{"formula": "tetragonal (P42/nmc) Hf0.5Zr0.5O2 with Y on 12.5% of the cation sites and compensating vacancies on 3.12% of the O sites", "case": "clamped to the polar phase's (111) plane at -2% biaxial strain, in its own lowest orientation, one quasi-random Hf14Zr14Y4O62 cell", "xc": "GGA-PBEsol", "remark": "the same calculation in r2SCAN+rVV10 missed its lab check; linear only in small fields; functionals disagree widely", "mean static dielectric constant at fixed strain": 33.6, "out-of-plane static permittivity at fixed strain, fourfold axis about 55° from the film normal": 42.1, "smallest principal component of the clamped static dielectric tensor": 24.7, "middle eigenvalue of the static dielectric tensor at fixed strain": 32.6, "highest principal static relative permittivity at constant strain": 43.4}
{"formula": "gas-phase DI channel e⁻ + SiCl₂BrI → 2e⁻ + SiClBrI⁺ + Cl", "xc": "CCSD(T)//ωB97X-D3(BJ)", "remark": "not checked against measurements", "thermochemical threshold E_th(0 K) [eV]": 11.97}